DFT results

rev-vdW-DF2 gives the band of the Si-O stretch of OH bonded to Hf and Si (one mode per cell) at the reacting site before the step O-HfBr3* + H2O → O-HfBr2(OH)* + HBr (earlier: HfBr4 binds at O-H and loses Br as HBr) on (101) surface of α-cristobalite SiO2 with 4.9 Q³ silanols/nm² (slab model with a cell area of 1.6 nm²) an average length of the stretching bonds of 1.689 angstrom. rev-vdW-DF2 gives the band of the symmetric Si-H stretch of SiH3 bonded to Si (2 modes per cell) at the reacting site after the step Si2H6(g) → SiH3* + SiH3* (at two neighbouring top atoms (bare Si and bare Si)) on H-terminated Si(111) (apart from the reaction site) (slab model with a cell area of 1.2 nm²) (remark: the product may have lower forms) an average length of the stretching bonds of 1.497 angstrom. rev-vdW-DF2 predicts that the band of the C-O stretch of CO bonded to Ni (one mode per cell) at the reacting site after the step Ni(CO)4 → Ni(CO)3* + CO* on bare Ru(0001) (1.0 nm² cell) (remark: the product may have lower forms) has an average length of the stretching bonds of 1.150 angstrom. r²SCAN+rVV10 predicts that the band of the symmetric C-H stretch of CH3 bonded to N (5 modes per cell) at the reacting site after the step O-H* + Hf(NMe2)4 → O-Hf(NMe2)3* + HNMe2 on AlN(10-10) with 1 ML OH atop surface Al and 1 ML H atop surface N (one per site) (slab model with a cell area of 0.9 nm²) (remark: the product may have lower forms) has an average length of the stretching bonds of 1.104 angstrom.